Calculated properties

Crystal; Symmetry; Theory; Remark; Formation energy [eV atom⁻¹]; experiment
VIrCo; No. 194; MS2; doubtful: it includes the strain energy of another functional's geometry; -0.38; -
beta-SbO₂; No. 15; BEEF-vdW; -; -1.42; Sb2O4 (phase not stated): formation enthalpy -213 kcal/mol (298 K)
RaS2; C2/c; r2SCAN+rVV10; doubtful: it includes the strain energy of another functional's geometry; -1.66; -
Cd₂SiSeS₃; No. 1; DFT (PBEsol); -; -0.62; -
Au₂InSn; No. 160; r2SCAN+D3(BJ)-ATM; -; -0.10; -
TiWSi; I4mm; vdW-DF2; -; -0.15; -
GaPO₂Se₂; No. 1; r2SCAN meta-GGA; -; -1.23; -
InB₃N₄; No. 215; DFT-LDA; -; -0.52; -
ZrIr₂As₂; No. 139; MACE-MPA-0 (machine-learned potential); doubtful: it relaxed to a cell whose proportions differ from the given one's by over 8%; -0.28; -
LaNb2Ru3; P4/mmm; MS-B86bl; doubtful: it includes the strain energy of another functional's geometry; -0.24; -
Pd₃O₄; No. 65; r2SCAN+rVV10; -; -0.31; -
YCuP; No. 187; SevenNet-0 (machine-learned potential); -; -0.99; -
SiGe₅N₈; No. 9; DFT-LDA; -; -0.64; -
tetragonal zircon BiVO4; I41/amd; HSE06 hybrid DFT; doubtful: it includes the strain energy of another functional's geometry; -2.02; -
Ti₄N; No. 65; MS-PBEl; -; -0.75; -
TiTe₂; No. 186; optPBE-vdW; -; -0.71; TiTe2 (P-3m1): formation enthalpy -50.9 kcal/mol, or -0.736 eV/atom
chalcopyrite CuGaS2; I-42d; PET-OMAD-S (machine-learned potential); -; -0.62; -
GaIn3BAs5; Cm; AM05; doubtful: it includes the strain energy of another functional's geometry; -0.07; -
Hf₂Ti₂P; No. 164; DFT (PBEsol); -; -0.35; -
Mg₄InGaSb₂N₈; No. 6; r2SCAN+D3(BJ); doubtful: it includes the strain energy of another functional's geometry; -0.54; -
CuAlSnSe₄; No. 82; DFT (PBEsol); -; -0.48; -
CsNaMg₂As₂; No. 99; r2SCAN meta-GGA; -; -0.78; -
Cs2KLa3Te6; C2/m; DFT (PBEsol); -; -1.45; -
In₂B₂PSb₃; No. 156; PET-MAD-S 1.6 (machine-learned potential); -; 0.19; -
ZrPd₂Cd; No. 225; HSE06 hybrid DFT; doubtful: it includes the strain energy of another functional's geometry; -0.72; -
LaPt₂PdSi₂; No. 164; r2SCAN+SOC; -; -1.01; -
SrRhF6; R-3; vdW-DF-cx; doubtful: it includes the strain energy of another functional's geometry; -2.60; -
Ta₂V₃Mn; No. 166; r2SCAN+rVV10; -; -0.21; -
ScZrZn₂; No. 123; DFT (PBEsol); -; -0.33; -
CdCo₃Ge₂; No. 191; DFT (PBEsol); -; -0.12; -
Hf₂ZrSe₂Te₄; No. 156; r2SCAN meta-GGA; doubtful: it includes the strain energy of another functional's geometry; -1.19; -
Ba₂Ge₃Sn; No. 25; rSCAN; doubtful: it includes the strain energy of another functional's geometry; -0.52; -